Crystal & Symmetry & Method & Result \\
\hline
ScGaO3 & P63cm & an optimally tuned hybrid (PBE-based, with a spin-orbit correction) & calculated excess of the least direct gap over the band gap, by the optimally tuned hybrid 0.12 eV \\
danburite (CaSi2B2O8) & - & an optimally tuned hybrid (PBE-based) & calculated excess of the least direct gap over the band gap, by the optimally tuned hybrid 0.00 eV; tuned share of exact exchange at short range 37.0 %; spread of the Wannier function that it's tuned on 0.81 Å² \\
AgBO2 & Cc & an optimally tuned hybrid (PBE-based, with a spin-orbit correction) & calculated excess of the least direct gap over the band gap, by the optimally tuned hybrid 0.06 eV \\
Y2Ti3O9 & Pnma & an optimally tuned hybrid (PBE-based, with a spin-orbit correction) & calculated excess of the least direct gap over the band gap, by the optimally tuned hybrid 0.03 eV \\
Cu12VAs3S16 & R3c & an optimally tuned hybrid (PBE-based, with a spin-orbit correction) & calculated excess of the least direct gap over the band gap, by the optimally tuned hybrid 0.00 eV \\
Cu2AlBSe4 & I-4 & an optimally tuned hybrid (PBE-based, with a spin-orbit correction) & calculated excess of the least direct gap over the band gap, by the optimally tuned hybrid 0.00 eV \\
SrAl2O4 & P21 & an optimally tuned hybrid (PBE-based, with a spin-orbit correction) & calculated excess of the least direct gap over the band gap, by the optimally tuned hybrid 0.09 eV \\
Ca2MgWO6 & P21/c & an optimally tuned hybrid (PBE-based, with a spin-orbit correction) & calculated excess of the least direct gap over the band gap, by the optimally tuned hybrid 0.05 eV \\
Ag2InGaS4 & I-4 & an optimally tuned hybrid (PBE-based, with a spin-orbit correction) & calculated excess of the least direct gap over the band gap, by the optimally tuned hybrid 0.00 eV \\
chalcopyrite CuAlTe2 & - & an optimally tuned hybrid (PBE-based, with a spin-orbit correction) & calculated excess of the least direct gap over the band gap, by the optimally tuned hybrid 0.00 eV \\
Au2Ga2TeS3 & C2 & an optimally tuned hybrid (PBE-based, with a spin-orbit correction) & calculated excess of the least direct gap over the band gap, by the optimally tuned hybrid 0.17 eV \\
Ga2Si2O7 & P21/c & an optimally tuned hybrid (PBE-based, with a spin-orbit correction) & calculated excess of the least direct gap over the band gap, by the optimally tuned hybrid 0.03 eV \\
Cu2Al2Te3S & C2 & an optimally tuned hybrid (PBE-based, with a spin-orbit correction) & calculated excess of the least direct gap over the band gap, by the optimally tuned hybrid 0.00 eV \\
K2ZnBr4 & P21/m & an optimally tuned hybrid (PBE-based, with a spin-orbit correction) & calculated excess of the least direct gap over the band gap, by the optimally tuned hybrid 0.00 eV \\
BeGeN2 & C222 & an optimally tuned hybrid (PBE-based, with a spin-orbit correction) & calculated excess of the least direct gap over the band gap, by the optimally tuned hybrid 0.04 eV \\
BaS2 & I4/mcm & an optimally tuned hybrid (PBE-based, with a spin-orbit correction) & calculated excess of the least direct gap over the band gap, by the optimally tuned hybrid 0.34 eV \\